Simulation summary

Ru segregated at the Σ3 (112)[1-10] symmetric tilt grain boundary in fcc Ir, Ir substitutional site, 3.7 Å off the boundary plane, 1 solute/0.72 nm² by r2SCAN (remark: this method missed its lab check) → ΔE_seg (bulk Ir substitutional reference, negative = exothermic segregation) 0.02 eV